According to r2SCAN, Nb interstitial in hydrogenated amorphous silicon nitride (a-SiN:H, 20 at.% H) (charge state +2, averaged over the lowest-energy site in each cell) (remark: this method missed its lab check; the glass is a bond-switching model) has a distance between Nb and the closest atom of 1.87 Å.